Zn adatom on bare RuAl(110) / RPBE (remark: the same calculation in r2SCAN+rVV10 missed its lab check on metal adatoms) / E_ad, free-atom reference (negative for exothermic adsorption): -1.175 eV
H/Si(110) (H-capped everywhere but the reacting site), those unreacted Si-H bonds that were held in place (9 per cell) around the step GeH3* → GeH* + H2(g) (at two bonded surface atoms (Si-GeH3 and Si-H)), 1.3 nm² cell / finite-field PBEsol (remark: not checked against measurements; each bond is taken as a local mode) / total IR int. of their str. modes (before step, out-of-plane E-field): 54 km/mol
hydroxylated α-cristobalite SiO2(101) (single silanols, 4.9 OH/nm²), reaction Zr-O-H* + GaMe3 → Zr-O-GaMe2* + CH4 (next cycle's ligand exchange; following O-H* + ZrCl4 → O-ZrCl3* + HCl and then O-ZrCl3* + H2O → O-ZrCl2(OH)* + HCl and then O-ZrCl2(OH)* + H2O → O-ZrCl(OH)2* + HCl and then O-ZrCl(OH)2* + H2O → O-Zr(OH)3* + HCl; the grafted Zr is bonded to one O and one OH of the surface), 1.63 nm² cell / RPBE//r2SCAN+rVV10 (remark: not checked against measurements) / adsorption energy E_ads of the reactant (negative = exothermic): 0.14 eV / overall reaction energy ΔE (isolated reactants → isolated products): -0.66 eV / energy of the separated products relative to the separated reactants for the best site identified: -1.09 eV / relative energy of the adsorbed product state before desorption (separated reactants = 0): -0.64 eV / desorption energy of the gaseous byproduct: -0.02 eV
amorphous oxide with a metal composition of In:Ga:Zn = 1:4:1, O atom (bonded to 1 In and 2 Ga; 3.56 Å from the defect) at interstitial H (charge -1; as a hydroxyl; nearest metals Ga at 2.5 Å, Ga at 2.7 Å, In at 2.7 Å, In at 2.7 Å and Zn at 2.8 Å) / r²SCAN (remark: not checked against measurements; a learned potential made the glass; metals trap two of the electrons, and in HSE06 such forms are almost never as stable as charge +1; includes a lasting rearrangement of the glass; without the cell's charged background, about 0.2 eV higher per unit of positive charge; with the core hole its sign may differ) / initial-state chemical shift of the O 1s binding energy from its mean in the defect-free film: -0.11 eV / initial-state chemical shift of the O 1s XPS binding energy from the same atom's defect-free value: -0.05 eV
cubic Rh [Fm-3m, no. 225], freestanding 1.14 nm thick membrane with (100) surface orientation, made, 6 atomic layers, with 6.9 Cl atoms/nm² adsorbed in an ordered layer on the top face, 300 K, current along [001] / r²SCAN (remark: not checked against measurements; magnetic here, unlike the bulk, perhaps spuriously; functionals differ widely on its moments) / Sharvin conductance per unit width with E_F shifted by -0.2 eV: 21.2 G₀/nm / Sharvin conductance per unit width with E_F shifted by -0.1 eV: 21.1 G₀/nm / Sharvin conductance per unit width with E_F shifted by +0.1 eV: 21.7 G₀/nm / Sharvin conductance per unit width with E_F shifted by +0.2 eV: 21.2 G₀/nm
C on Si's site near the interface of nitrided SiO2 on the polar faces of 4H-SiC, 0.7 Å into the 4H-SiC from interface 1, the Si face, (0001), of 4H-SiC against nitrided SiO2 / TASK (remark: one site in one model; one charge is only metastable; the same calculation in HSE06 missed its lab check) / E(+2/+1) − E_V in terms of the 4H-SiC valence band edge: -0.61 eV
clean (100) surface of germanium with p(2×2) ordering of buckled dimers, C atom (bonded to 3 H and C; 2.1 Å above the adsorbate-free surface's top heavy atom; one of 2 alike) of intact adsorbed AlEt3, coverage 0.78 per nm² / PBEsol ΔSCF on r2SCAN+rVV10 geometries (remark: not checked against measurements; at best metastable, as a reacted form is lower) / ΔE_B(C 1s) relative to C bound to 3 H and C in the free Al(C2H5)3 molecule: -1.46 eV
elementary step CH3C(CH2)CH3* → CH3C(CH2)CH2* + H* on the Al/Cu-terminated θ-CuAl2(101) surface / harmonic transition-state theory on rev-vdW-DF2 (remark: this method missed its lab check on barriers; the surface itself rearranges) / log10 of the backward rate constant in site⁻¹ s⁻¹ at 300 °C and unit coverages: 8.4